Calculated properties

DFT (PBE) predicts that face-centered cubic Ir has a D(E) averaged from about 0.2 eV below to about 0.2 eV above E<sub>F</sub> of 0.947 states/eV per atom, an avg. Fermi velocity v<sub>F</sub> of 7.669 10⁵ m/s, a Voigt–Reuss–Hill shear modulus of 222.6 GPa, an aggregate Young's modulus Y (VRH) of 551.2 GPa, an elastic constant C<sub>11</sub> of 588.4 GPa and an elastic constant C<sub>12</sub> of 232.2 GPa. As measured, it has a shear modulus of 209 GPa (fcc), a Young's modulus of 530 GPa, a C11 of 580 GPa (fcc, 298 K) and a C12 of 242 GPa (single crystal, 300 K).
DFT (PBEsol) gives trigonal CsSbP<sub>2</sub>O<sub>8</sub> in P-3 (+1.6% uniaxial strain along [0001]) a lowest zone-centre optic mode frequency (negative when imaginary) of 49.32 1/cm, an orientationally averaged electronic relative permittivity ε<sub>r</sub>,∞ of 2.801, a direction-averaged n(0) of 1.674 and a birefringence Δn (n<sub>e</sub> − n<sub>o</sub>) of 0.002.
DFT (PBE) predicts that orthorhombic TaTi<sub>2</sub>PdSi<sub>4</sub> in Pmmm (at 20 GPa) has a D(E) averaged from about 0.2 eV below to about 0.2 eV above E<sub>F</sub> of 0.591 states/eV per atom.
DFT (PBE) predicts that rhombohedral Y<sub>3</sub>LuO<sub>6</sub> in R3 (remark: doubtful) has a hole eff. mass (directional harmonic avg.) of 2.008 m_0.